First-principles data

With PBEsol, we obtain for ordered Al0.75In0.25N (Pm-3m, cubic) a shear modulus (Hill average) of 168.1 GPa, a Young's modulus (Hill average) of 407.0 GPa, an energy of mixing from InN and AlN in the Fm-3m structure of 255.5 meV/atom, a Poisson's ratio (Hill average) of 0.211, a longitudinal speed of sound in a polycrystal of 9.184 km/s and a transverse speed of sound in a polycrystal of 5.559 km/s.

Calculations on MoW6 (C2/m, monoclinic) with PET-OMAD-S (machine-learned potential) yield a shear modulus (Hill average) of 115.1 GPa, a Young's modulus (Hill average) of 305.0 GPa, a Poisson's ratio (Hill average) of 0.325, a longitudinal speed of sound in a polycrystal of 4.943 km/s, a transverse speed of sound in a polycrystal of 2.517 km/s and an elastic Debye temperature of 335.7 K.

Calculations on Mo8NbTa2 (C2/m, monoclinic) with PET-OMat-S (machine-learned potential) yield a shear modulus (Hill average) of 90.84 GPa, a Young's modulus (Hill average) of 241.2 GPa, a Poisson's ratio (Hill average) of 0.328, a longitudinal speed of sound in a polycrystal of 5.612 km/s, a transverse speed of sound in a polycrystal of 2.840 km/s and an elastic Debye temperature of 373.2 K.

With PET-OMat-S (machine-learned potential), we obtain for CoFeGaSi (F-43m, cubic) a shear modulus (Hill average) of 84.15 GPa, a Young's modulus (Hill average) of 221.3 GPa, an elastic constant C11 of 292.8 GPa, an elastic constant C12 of 153.0 GPa, an elastic constant C44 of 95.25 GPa and a Poisson's ratio (Hill average) of 0.315.

Calculations on Ag4NiSc5 (P4/mmm, tetragonal) with PET-OMat-S (machine-learned potential) yield a shear modulus (Hill average) of 29.44 GPa, a Young's modulus (Hill average) of 79.06 GPa, an elastic constant C11 of 108.2 GPa, an elastic constant C12 of 69.54 GPa, an elastic constant C13 of 72.64 GPa and an elastic constant C33 of 107.1 GPa.

With PET-OMAD-S (machine-learned potential), we obtain for Cd3Cu16MgTa4 (P-43m, cubic) a shear modulus (Hill average) of 53.75 GPa, a Young's modulus (Hill average) of 143.6 GPa, a highest zone-centre vibration of the computed cell of 346.1 cm⁻¹, an energy of mixing from MgTaCu4 and CdTaCu4 in the F-43m structure of -1.933 meV/atom, a Poisson's ratio (Hill average) of 0.336 and a longitudinal speed of sound in a polycrystal of 4.480 km/s.

With MACE-MPA-0 (machine-learned potential), we obtain for As2MoTa (P-3m1, trigonal) a shear modulus (Hill average) of 101.2 GPa, a Young's modulus (Hill average) of 255.8 GPa, an elastic constant C11 of 231.1 GPa, an elastic constant C12 of 108.8 GPa, an elastic constant C13 of 151.5 GPa and an elastic constant C33 of 450.5 GPa.

Calculations on Co2Ni5Pd (R3m, rhombohedral) with EAM (force field) yield a shear modulus (Hill average) of 68.77 GPa, a Young's modulus (Hill average) of 182.2 GPa, an elastic constant C11 of 287.9 GPa, an elastic constant C12 of 126.7 GPa, an elastic constant C13 of 105.6 GPa and an elastic constant C33 of 309.9 GPa.

Calculations on PtTiY (P-62m, hexagonal) with SevenNet-l3i5 (machine-learned potential) yield a shear modulus (Hill average) of 24.50 GPa, a Young's modulus (Hill average) of 68.44 GPa, an elastic constant C11 of 151.9 GPa, an elastic constant C12 of 102.8 GPa, an elastic constant C13 of 86.50 GPa and an elastic constant C33 of 143.1 GPa.

Calculations on AlBiCdTe (Cm, monoclinic) with r2SCAN yield a shear modulus (Hill average) of 19.76 GPa, a Young's modulus (Hill average) of 51.26 GPa, a Poisson's ratio (Hill average) of 0.297, a longitudinal speed of sound in a polycrystal of 3.410 km/s, a transverse speed of sound in a polycrystal of 1.832 km/s and an elastic Debye temperature of 188.8 K.

With PET-MAD-S 1.6+D3(BJ) (machine-learned potential), we obtain for Cs4Ge3PbSb4 (Cm, monoclinic) a shear modulus (Hill average) of 14.35 GPa, a Young's modulus (Hill average) of 35.61 GPa, a highest zone-centre vibration of the computed cell of 189.3 cm⁻¹, an energy of mixing from CsGeSb and CsPbSb in the P63mc structure of 15.51 meV/atom, a Poisson's ratio (Hill average) of 0.241 and a longitudinal speed of sound in a polycrystal of 2.808 km/s.

With PET-OMat-S+D3(BJ) (machine-learned potential), we obtain for CdSb2Si (I-42d, tetragonal) a shear modulus (Hill average) of 19.98 GPa, a Young's modulus (Hill average) of 52.74 GPa, an elastic constant C11 of 69.84 GPa, an elastic constant C12 of 42.48 GPa, an elastic constant C13 of 38.92 GPa and an elastic constant C33 of 60.81 GPa.

Calculations on BrFRb (I4/mmm, tetragonal) with HSE06 yield a shear modulus (Hill average) of 7.16 GPa, a Young's modulus (Hill average) of 19.10 GPa, an elastic constant C11 of 30.20 GPa, an elastic constant C12 of 10.55 GPa, an elastic constant C13 of 10.66 GPa and an elastic constant C33 of 52.34 GPa.

With EAM (force field), we obtain for AgAu4Pt (Cmc21, orthorhombic) a shear modulus (Hill average) of 31.86 GPa, a Young's modulus (Hill average) of 89.60 GPa, a Poisson's ratio (Hill average) of 0.406, a longitudinal speed of sound in a polycrystal of 3.330 km/s, a transverse speed of sound in a polycrystal of 1.323 km/s and an elastic Debye temperature of 175.0 K.

Calculations on LuHOS (P21/m) with r2SCAN yield a shear modulus (Hill average) of 35.96 GPa, a Young's modulus (Hill average) of 93.77 GPa, a Poisson's ratio (Hill average) of 0.304, a longitudinal speed of sound in a polycrystal of 4.482 km/s, a transverse speed of sound in a polycrystal of 2.379 km/s and an elastic Debye temperature of 323.6 K.

Calculations on Ag3Cu3La2Sr (P-62m, hexagonal) with PET-OMAD-S (machine-learned potential) (remark: doubtful: it relaxed to a cell whose proportions differ from the given one's by over 8%) yield a shear modulus (Hill average) of 17.91 GPa, a Young's modulus (Hill average) of 48.41 GPa, a highest zone-centre vibration of the computed cell of 162.0 cm⁻¹, an energy of mixing from SrLa2Cu6 and SrLa2Ag6 in the P6/mmm structure of 14.09 meV/atom, a Poisson's ratio (Hill average) of 0.351 and a longitudinal speed of sound in a polycrystal of 3.254 km/s.

Calculations on Cd4Hg3Se4Te4Zn (Cm, monoclinic) with Stillinger-Weber (force field) yield a shear modulus (Hill average) of 19.63 GPa, a Young's modulus (Hill average) of 51.77 GPa, a highest zone-centre vibration of the computed cell of 283.6 cm⁻¹, an energy of mixing from CdZnSeTe and CdHgSeTe in the R3m structure of -0.742 meV/atom, a Poisson's ratio (Hill average) of 0.319 and a longitudinal speed of sound in a polycrystal of 3.318 km/s.

Calculations on CaCuSn (P-62m) with PET-OMAD-S (machine-learned potential) yield a shear modulus (Hill average) of 31.41 GPa, a Young's modulus (Hill average) of 79.96 GPa, an elastic constant C11 of 99.44 GPa, an elastic constant C12 of 38.28 GPa, an elastic constant C13 of 44.41 GPa and an elastic constant C33 of 77.30 GPa.

With SevenNet-l3i5 (machine-learned potential), we obtain for Zr4Ti2Ge3 (Amm2) a shear modulus (Hill average) of 33.76 GPa, a Young's modulus (Hill average) of 92.22 GPa, a highest zone-centre vibration of the computed cell of 259.9 cm⁻¹, an energy of mixing from Zr2Ge and Ti2Ge in the P-62m structure of 94.66 meV/atom, a Poisson's ratio (Hill average) of 0.366 and a longitudinal speed of sound in a polycrystal of 4.967 km/s.

Calculations on Rb3Ag3As2 (R-3m) with r2SCAN yield a shear modulus (Hill average) of 9.94 GPa, a Young's modulus (Hill average) of 26.16 GPa, an elastic constant C11 of 38.32 GPa, an elastic constant C12 of 12.46 GPa, an elastic constant C13 of 17.34 GPa and an elastic constant C33 of 44.24 GPa.

Calculations on NbV2Ru6Zn3 (Immm) with PET-OMAD-S (machine-learned potential) yield a shear modulus (Hill average) of 92.89 GPa, a Young's modulus (Hill average) of 245.7 GPa, a highest zone-centre vibration of the computed cell of 265.6 cm⁻¹, an energy of mixing from NbRu2Zn and VRu2Zn in the Fm-3m structure of 3.836 meV/atom, a Poisson's ratio (Hill average) of 0.322 and a longitudinal speed of sound in a polycrystal of 5.874 km/s.

With PET-MAD-S 1.6 (machine-learned potential), we obtain for LiLuSeS (P1) a shear modulus (Hill average) of 32.78 GPa, a Young's modulus (Hill average) of 80.38 GPa, a highest zone-centre vibration of the computed cell of 284.0 cm⁻¹, an energy of mixing from LiLuS2 and LiLuSe2 in the R-3m structure of 5.842 meV/atom, a Poisson's ratio (Hill average) of 0.226 and a longitudinal speed of sound in a polycrystal of 3.966 km/s.

Calculations on TiZn6 (R-3m, rhombohedral) with SevenNet-0 (machine-learned potential) yield a shear modulus (Hill average) of 15.10 GPa, a Young's modulus (Hill average) of 42.11 GPa, an elastic constant C11 of 108.7 GPa, an elastic constant C12 of 64.90 GPa, an elastic constant C13 of 44.41 GPa and an elastic constant C33 of 85.83 GPa.

Calculations on RhRuSi2Sr2 (P-4m2, tetragonal) with SevenNet-0 (machine-learned potential) yield a shear modulus (Hill average) of 19.65 GPa, a Young's modulus (Hill average) of 49.29 GPa, an elastic constant C11 of 108.9 GPa, an elastic constant C12 of 48.26 GPa, an elastic constant C13 of 21.80 GPa and an elastic constant C33 of 20.00 GPa.